compound; symmetry; system; theory; remark; longest distance from Lu to its first shell of neighbours [Å]
LaYLu2O6; Pm; +2% uniaxial strain along [100], other dimensions held; DFT-r2SCAN; doubtful: the result may have an error that comes from the set-up or the analysis; 2.575